isolated Fe⁰–Sb⁰ atom pair, in the lowest electronic state located by scalar-relativistic r2SCAN → energy gap between the two lowest electronic configurations found at 0.35 Å 0.25 eV, energy gap between the two lowest electronic configurations found at 0.45 Å 0.54 eV, energy gap between the two lowest electronic configurations found at 0.5 Å 0.64 eV, energy gap between the two lowest electronic configurations found at 0.6 Å 0.16 eV, energy gap between the two lowest electronic configurations found at 0.8 Å 0.52 eV, energy gap between the two lowest electronic configurations found at 1 Å 0.19 eV
gaseous ScH2(OH), name: dihydrido(hydroxo)scandium by ωB97X-D3(BJ) → charge on the Sc atom from Hirshfeld population analysis (HPA) 0.73 e, Hirshfeld net atomic charge of each hydrogen atom bonded only to the central scandium atom -0.24 e, total Hirshfeld charge on the hydroxido ligand -0.24 e
(100)-oriented bcc W surface annealed after dosing with 16.2 O atoms per nm² at random positions, mean over 2 configurations, 161 Å² surface unit cell by DFT (r2SCAN) (remark: not checked against measurements; the bare face reconstructs in this cell) → share of surface-reflected electrons that conserve k∥ 0.41, probability of electron reflection into another band 0.35
P at the [1-10]-tilt Σ11 (113) symmetric grain boundary in fcc Ir, substitutional solute on the Ir site, 2.72 atoms nm⁻² by DFT (r2SCAN) (remark: the solute changed the boundary's structure) → nearest-neighbor P-Ir distance (shortest) 2.34 angstrom, q_Bader(P solute) 0.20 e, change in grain boundary normal expansion with respect to the clean boundary -0.03 angstrom
gas-phase dissociative electron attachment e⁻ + nOctSH → CH3CH2CH2CH2CH2CH2CH2CH2 + SH⁻, parent molecule: 1-octanethiol by PBE0-D3(BJ)//ωB97X-D3(BJ) (remark: not checked against measurements) → 0 K thermochemical threshold energy 0.91 eV
alpha-SnO in P4/nmm, N on O's site, in the growth that favours it most, with chemical potentials relative to the elements of -1.03 eV for N and -2.93 eV for O by r2SCAN+rVV10 with HSE06 band edges + a hydrogenic model with r2SCAN's band mass (remark: an unsure finite-size correction; not checked against measurements) → formation energy at the VBM for charge state 0 1.41 eV
reaction Al(hfac)(CH3)2* → Al(CH3)2* + hfac* on Al-terminated θ-CuAl2(001), hfac: hexafluoroacetylacetonate by rev-vdW-DF2 → stretched Al-O bond length in the TS geometry (bond breaking) 3.16 angstrom, abs(ν_imag) at the TS, rigid slab 9 1/cm, q_Bader(ads) at the TS -2.42 e, ZPE correction to Ea,fwd -0.04 eV
product complex for the gas-phase ligand-exchange reaction NbF5 + AlI3 → NbF4I + AlFI2, spin multiplicity 1 by ωB97X-D3(BJ) → Al-F internuclear distance for the bond formed in going from reactants to products 1.78 angstrom, Mayer bond order for the aluminum–fluorine bond established in the course of the reaction 0.66
Rh(111)/Si-terminated 3C-SiC(111) coincidence interface containing P, 1 solute per 0.75 nm², 4:3 surface unit cell match, twist angle 30°, SiC strain 0.7% and 0.7% by DFT-PBEsol (remark: the same calculation in r2SCAN missed its lab check; an idealized interface, with no sites tried inside the SiC; the conductor would break within itself first; includes a transfer of charge that parted faces wouldn't have) → Rice-Wang ΔW_sep per solute, solute retained on the cleaved SiC surface (< 0 embrittling) -1.43 eV
chlorinated monoclinic HfO2(-111), with 2.3 terminal Cl and 6.9 bridging Cl per nm², etch step *HfCl3 + *O + HF(g) + H2O(g) → *HfCl3-F + *O-H + H2O(g) (HF splitting its H-F bond over HfCl3 and O, with H2O as the proton's relay), cell area 1.31 nm² by ωB97M-V//r2SCAN+rVV10 (remark: not checked against measurements; includes the strain of a crowded layer) → ΔE_rxn (separated reactants → separated products) 0.43 eV, best-site net reaction energy including product desorption, relative to the separated reactants -0.52 eV
amorphous gallium-zinc oxide (1:2 Ga:Zn), H atom (neighbours Ga at 1.69 Å (which has 3 O), Zn at 1.75 Å (3 O); nearest O at 2.65 and 2.75 Å) at an O vacancy holding one H (charge 0; as H on metal; the missing O was bonded to 1 Ga and 2 Zn; nearest metals Ga at 1.8 Å, Zn at 1.9 Å, Zn at 2.1 Å, Zn at 3.0 Å and Ga at 3.4 Å) by LAK on r2SCAN geometries (remark: not checked against measurements; a learned potential made the glass; this form is never the stable one in HSE06) → one-third of the trace of the ¹H hyperfine tensor -0.7 MHz, A_min(¹H) (hyperfine principal value of smallest magnitude) 0.9 MHz, ¹H hyperfine coupling tensor principal component (intermediate in magnitude) -1.3 MHz, principal value of A(¹H) with the largest magnitude -1.8 MHz
SiH2Cl2* dissociation to SiH2Cl* + Cl* at the (111) surface of copper by rev-vdW-DF2 → stretched Cl-Si bond length in the TS geometry (bond breaking) 2.74 angstrom, abs(ν_imag) at the TS, rigid slab 197 1/cm, q_Bader(ads) at the TS -0.38 e, ZPE correction to Ea,fwd -0.02 eV